Calculated properties

HSE06-D3(BJ)//r²SCAN+rVV10 run on methylated amorphous SiO₂ with 2.8 × 10¹⁴ Si-CH₃/cm² and 1.4 × 10¹⁴ OH/cm² (SiOCH model), reaction O-[C4H12NSi]* + MoO2Cl2 → O-MoOCl2(O[C4H12NSi])* at a full inhibitor layer of bis(dimethylamino)dimethylsilane (bound by SiMe2(NMe2)2 + H* → SiC4H12N* + C2H7N; 0.7 per nm²), 1.45 nm² surface unit cell (remark: not checked against measurements; from a constrained structure, not a true saddle; one patch of a glass that a learned potential made; the slab may have a lower form) finished: saddle-point energy relative to the isolated reactants = 1.31 eV, ΔE‡ (from the adsorbed state) = 1.99 eV
rev-vdW-DF2//r²SCAN+rVV10 run on clean ruthenium (0001) surface, reaction AlCl3 → AlCl2* + Cl* at a full inhibitor layer of (dimethylamino)trimethylsilane (bound by SiMe3(NMe2) → SiC5H14N* + ½ H2; 1.9 per nm²), 1.57 nm² surface unit cell (remark: not checked against measurements; the inhibitors move aside, over an unknown barrier; the top may be a constrained point on the way into the layer) finished: saddle-point energy relative to the isolated reactants = 0.35 eV, ΔE_TS, inhibited minus uninhibited surface, each at its best site = 2.61 eV
r²SCAN+rVV10 run on amorphous Al₂O₃ with 7.2 OH/nm², reaction O-H* + MoO2Cl2 → O-MoO2Cl* + HCl at a full inhibitor layer of 1,3-diisopropylimidazol-2-ylidene (bound by IiPr → IiPr*; 0.9 per nm²), 1.11 nm² surface unit cell (remark: not checked against measurements; one patch of a glass that a learned potential made; the slab has a lower form) finished: saddle-point energy relative to the isolated reactants = -1.02 eV, ΔE‡ (from the adsorbed state) = 0.74 eV, final-state energy with products adsorbed, relative to reactants at infinite separation = -1.73 eV, reaction energy including product desorption, relative to the separated reactants = -1.01 eV
optB88-vdW//r²SCAN+rVV10 run on amorphous HfO2 with 6.7 OH per nm², reaction O-H* + Hf(MeCp)2Me2 → O-Hf(MeCp)Me2* + MeCpH (Hf(MeCp)2Me2 = dimethylbis(methylcyclopentadienyl)hafnium) at a full inhibitor layer of acetic acid (bound by AcOH + OH* → C2H3O2* + H2O; 6.7 per nm²), less one molecule per cell,, 1.19 nm² cell (remark: not checked against measurements; a higher saddle may lie on the way; a surface atom is drawn up, over an unknown barrier; from a constrained structure, not a true saddle; one patch of a glass that a learned potential made; the true top may be higher) finished: saddle-point energy relative to the isolated reactants = 1.29 eV, ΔE‡ (from the adsorbed state) = 2.33 eV, ΔE_TS, inhibited minus uninhibited surface, each at its best site = 1.49 eV